First-principles data

With DFT (LDA), we obtain for a neutral Ge vacancy (site 1 of 2) in 4H-GeC [P63mc] (32-atom cell) (remark: doubtful) a net spin magnetisation per cell of 0.438 μB and a largest local spin magnetic moment μ_spin of 0.124 μB. With DFT-r2SCAN, we obtain for aluminium antimonide(100) surface [P4_2/mnm] (t_film = 11.2 Å) a CBM depth below vacuum of 4.7 eV. Experimentally, AlSb (cubic, F-43m) has an electron affinity of 3.6 eV.